DFT results

We ran DFT-HSE06 on orthorhombic Sr2PdSn [Amm2] and found that its computed bandgap energy is 0.00 eV.

When rocksalt rubidium bromide is calculated with r2SCAN+rVV10 shifted to the HSE06 gap, the photon energy at which the direct absorption coefficient reaches 10 μm⁻¹ is 6.32 eV, the linear absorption coefficient (direct transitions, 589 nm) is 0.00 per μm and the ideal PCE at 0.5 μm absorber thickness (direct transitions only) is 0.0 %.

When cubic Ag3VSe4 [P-43m] is calculated with DFT-HSE06, the computed minimum direct band gap is 1.81 eV and the computed E_g (with SOC) is 1.55 eV.

When C14 NbCo2 [P63/mmc] is calculated with DFT-r2SCAN, the number of electrons in occupied 4d states per Nb atom is 4.4, the occupied Nb 4d band center relative to the Fermi level is -2.22 eV, the number of electrons in occupied 3d states per Co atom is 7.7 and the occupied Co 3d band center relative to the Fermi level is -2.78 eV.